First-principles data

Formula; System; Functional; Remark; Defect transition level (+1/-1) above EV of In₀.₅Ga₀.₅As [eV]; Defect transition level (0/-1) above EV of In₀.₅Ga₀.₅As [eV]
Ga dangling-bond centre with two As and one O neighbours near the interface of Al₂O₃ and cation-terminated In₀.₅Ga₀.₅As(001); depth 0.3 Å in In₀.₅Ga₀.₅As from interface 2, between its lower cation-terminated (001) face and Al₂O₃; TASK; "one site in one model; one charge is only metastable; its depth differs with its charge; the same calculation in HSE06 failed its lab check on Si and SiC"; 1.03; 1.01